Computed values

formula  symmetry  system  functional  remark  result  experimental value
(1 0 0)-oriented tetragonal Ag2ZnSiO4 surface  I-4  t_film = 4.9 Å  DFT-HSE06  -  E_vac − E_CBM 3.20 eV  -
trigonal PtCu2Al2  P3m1  neutral Al-site vacancy (8-fold site), 30-atom simulation cell, with respect to the elemental phases  r²SCAN+SOC  doubtful: it includes the strain energy of another functional's geometry  formation energy 2.14 eV  -
CaF2  Fm-3m  (311) surface, 8.2 Å film  DFT-r2SCAN  -  ionization potential (IP) 7.36 eV  CaF2 (Fm-3m): ionisation energy = 11.96 eV (printed as work function, counted from valence band top)
monoclinic Mg2Ge3O8  C2/m  -  MACE-MPA-0+D3(BJ) (machine-learned potential)  -  isotropic shear modulus μ (Hill approximation) 53.15 GPa; polycrystalline Young's modulus (Hill) 141.8 GPa; Poisson's ratio (Hill) 0.334; aggregate compressional wave velocity VP 6.663 km s⁻¹; polycrystalline shear wave velocity 3.328 km s⁻¹; elastic Debye temperature θD 507.6 K  -
monoclinic Cs3IrF6  C2/m  -  DFT-HSE06  -  calculated direct band gap 4.545 eV  -
orthorhombic La4Te7  Cmm2  neutral Te-site vacancy (5-fold site), cell size N_atoms = 33  DFT-PBEsol  doubtful: it relaxed to a cell whose proportions differ from the given one's by over 8%  density of states within about 0.4 eV of the Fermi energy 0.294 states/eV per atom  -
cubic NiAl12  Im-3  neutral Al on the Ni site, cell size N_atoms = 52  DFT-HSE06  -  density of states within about 0.4 eV of the Fermi energy 0.320 states/eV per atom  -
orthorhombic RuCo2Ni3Al6  Pmm2  -  DFT-r2SCAN  -  formation energy per atom -0.66 eV/atom  -
La4Sc  -  slab cut parallel to the (110) plane, film thickness ~8 Å, {100}-oriented with respect to the parent cubic axes, Lu in place of the outermost La  HISS  -  calculated bandgap 0.00 eV  -
orthorhombic silver(I) dicyanamide  Pnma  As dopant on a C site (site 2 of 2), substituted fraction x = 1/16  DFT-r2SCAN  -  a-axis length 16.48 Å; lattice parameter b 3.574 Å; c-axis length 6.076 Å; average distance from the impurity site to the 2 nearest atoms 1.767 Å; relative change in mean atomic volume 2.409 %  -
Ba3Mg4Zn4  I-42m  neutral Zn vacancy, 33-atom cell  DFT-HSE06  -  density of states within about 0.4 eV of the Fermi energy 0.686 states/eV per atom  -
triclinic InGa7Se5S3  P1  Te dopant on a S site (site 3 of 3), substituted fraction x = 1/6  DFT (LDA)  -  calculated largest energy gap near the Fermi level 0.875 eV; calculated energy of the lowest unoccupied state relative to the highest occupied state 0.875 eV  -
(1 1 0)-oriented tetragonal Hf3Ru2Ni surface  P4/mmm  t_film = 11.3 Å  DFT-r2SCAN  -  surface energy σ 2.14 J m-2  -
Ca3Hg2As2P2  Cm  -  DFT (LDA)  doubtful: it includes the strain energy of another functional's geometry  Ca3Hg2As4–Ca3Hg2P4 mixing energy (C2/m endmembers as reference) 7.478 meV atom⁻¹  -
PtNiO2  R-3m  (11-20) surface, 5.7 Å film  DFT-HSE06  not the ground state  total magnetic moment per atom 0.25 μB/atom  -
NbWS2Te2  -  neutral W-site vacancy in a sheet, 36-atom simulation cell, with respect to the elemental phases  PET-OMat-S (machine-learned potential)  -  formation energy 3.63 eV  -